Simulation summary

r2SCAN gives CoN5Ti2Y2 [C2/m] a volumetric mass density of 5.83 g/cm^3, an energy relative to competing phases of 97 meV/atom, an E_coh of 6.13 eV atom⁻¹ and a D(E_F) of 0.16 per eV per atom.

r2SCAN gives AsFeMg [P4/nmm] a volumetric mass density of 5.30 g/cm^3, an energy relative to competing phases of 54 meV/atom, an E_coh of 3.50 eV atom⁻¹ and a D(E_F) of 0.03 per eV per atom.

r2SCAN predicts that RbNbO3 [P63mc] has a volumetric mass density of 4.97 g/cm^3 and an E_coh of 5.79 eV atom⁻¹.

r²SCAN+rVV10 gives InSn2Bi [Pmmn] a volumetric mass density of 6.37 g/cm^3, an energy relative to competing phases of 42 meV/atom, an E_coh of 3.01 eV atom⁻¹ and a D(E_F) of 0.07 per eV per atom.

r²SCAN+D4 predicts that arsenic telluride [R3c] has a volumetric mass density of 5.13 g/cm^3 and an energy relative to competing phases of 58 meV/atom. Experiment gives As2Te3 (monoclinic, C2/m) a density of 6.25 g/cm³.

r2SCAN gives B4TiW2 [Immm] a volumetric mass density of 11.41 g/cm^3, an E_coh of 7.17 eV atom⁻¹ and a D(E_F) of 0.302 per eV per atom.

r²SCAN+rVV10 predicts that Pt3S2 [I213] has a volumetric mass density of 9.25 g/cm^3, an energy relative to competing phases of 543 meV/atom, an E_coh of 4.77 eV atom⁻¹ and a D(E_F) of 0.44 per eV per atom.

r²SCAN+rVV10 gives N2O7W [P-4] a volumetric mass density of 4.00 g/cm^3, an energy relative to competing phases of 28 meV/atom and an E_coh of 4.84 eV atom⁻¹.

r²SCAN+rVV10 gives CrFeTe5 [P21/c] a volumetric mass density of 6.68 g/cm^3, an E_coh of 3.20 eV atom⁻¹ and a D(E_F) of 0.226 per eV per atom.

r²SCAN+rVV10 gives Ag4CsKSeTe2 [C2/m] a volumetric mass density of 5.96 g/cm^3, an energy relative to competing phases of 31 meV/atom and an E_coh of 3.01 eV atom⁻¹.

r2SCAN gives As2Ba5C [P-3] a volumetric mass density of 3.68 g/cm^3, an energy relative to competing phases of 42 meV/atom, an E_coh of 3.77 eV atom⁻¹ and a D(E_F) of 0.13 per eV per atom.

r2SCAN gives tungsten dinitride [P21/c] (non-spin-polarized) a volumetric mass density of 11.48 g/cm^3 and an E_coh of 6.18 eV atom⁻¹. Experimentally, WN2 (phase not stated) has a density of 7.7 g/cm³ (298 K).

r²SCAN+rVV10 predicts that Ga2PdSe4 [C2/m] has a volumetric mass density of 5.54 g/cm^3 and an E_coh of 3.64 eV atom⁻¹.

r2SCAN gives Ag3SiZr [Cmcm] (non-spin-polarized) a volumetric mass density of 8.06 g/cm^3, an E_coh of 3.97 eV atom⁻¹ and a D(E_F) of 0.367 per eV per atom.

r²SCAN+U+rVV10 gives F7LaV [Pmmn] a volumetric mass density of 5.08 g/cm^3 and an energy relative to competing phases of 28 meV/atom.

r2SCAN gives BBa2CuO5 [P21] a volumetric mass density of 5.09 g/cm^3, an energy relative to competing phases of 41 meV/atom and an E_coh of 5.52 eV atom⁻¹.

SCAN gives rock-salt BaS [Fm-3m] a volumetric mass density of 4.26 g/cm^3. Measurements on it find a density of 4.25 g/cm³ (given as specific gravity).

r²SCAN+U gives Cu5Al3F24 [C2/m] a volumetric mass density of 2.99 g/cm^3 and an energy relative to competing phases of 32 meV/atom.

r2SCAN predicts that Os3ReO8 [Immm] has a volumetric mass density of 11.32 g/cm^3, an E_coh of 5.70 eV atom⁻¹ and a D(E_F) of 0.30 per eV per atom.

r2SCAN gives AgBaMoP3 [Pm] a volumetric mass density of 5.41 g/cm^3, an energy relative to competing phases of 76 meV/atom, an E_coh of 4.11 eV atom⁻¹ and a D(E_F) of 0.20 per eV per atom.

r2SCAN predicts that mercuric fluoride [Cmce] has a volumetric mass density of 9.32 g/cm^3, an energy relative to competing phases of 22 meV/atom and an E_coh of 2.33 eV atom⁻¹. In experiments on HgF2 (Fm-3m), the cohesive energy is 2.25 eV per atom (heats of formation).

r2SCAN predicts that ordered Hf0.5Zr1.5C [P4332] has a volumetric mass density of 7.66 g/cm^3, an energy relative to competing phases of 6 meV/atom, an E_coh of 7.19 eV atom⁻¹ and a D(E_F) of 0.28 per eV per atom.

r²SCAN+rVV10 predicts that F4Li2Sr [I-4] has a volumetric mass density of 3.34 g/cm^3, an energy relative to competing phases of 126 meV/atom and an E_coh of 4.79 eV atom⁻¹.

r2SCAN gives Al2Cr2NbV [P-3m1] a volumetric mass density of 5.58 g/cm^3, an E_coh of 4.37 eV atom⁻¹ and a D(E_F) of 0.541 per eV per atom.

r²SCAN+rVV10 predicts that BrCoI [I212121] has a volumetric mass density of 4.62 g/cm^3, an energy relative to competing phases of 14 meV/atom and an E_coh of 3.06 eV atom⁻¹.

r²SCAN+U+rVV10 predicts that BiO5SiTi [C2/c] has a volumetric mass density of 6.28 g/cm^3 and an energy relative to competing phases of 109 meV/atom.

r2SCAN predicts that CaInSi2Ti [Cmc21] has a volumetric mass density of 4.16 g/cm^3, an E_coh of 4.07 eV atom⁻¹ and a D(E_F) of 0.318 per eV per atom.

r2SCAN gives ordered Sc0.6In0.4N [Cmmm] a volumetric mass density of 5.77 g/cm^3, an energy relative to competing phases of 145 meV/atom and an E_coh of 5.29 eV atom⁻¹.

r²SCAN+rVV10 predicts that P2S7Sn [P2/c] has a volumetric mass density of 2.70 g/cm^3, an energy relative to competing phases of 62 meV/atom and an E_coh of 3.48 eV atom⁻¹.

r2SCAN predicts that C3Mn4V5 [I4/mmm] has a volumetric mass density of 6.31 g/cm^3, an energy relative to competing phases of 62 meV/atom, an E_coh of 5.28 eV atom⁻¹ and a D(E_F) of 0.54 per eV per atom.

r²SCAN+rVV10 gives Bi3Pd5Sc2 [Pm] a volumetric mass density of 9.98 g/cm^3, an energy relative to competing phases of 69 meV/atom, an E_coh of 4.46 eV atom⁻¹ and a D(E_F) of 0.29 per eV per atom.

r2SCAN predicts that FeIn4Si5 [P3m1] has a volumetric mass density of 5.16 g/cm^3.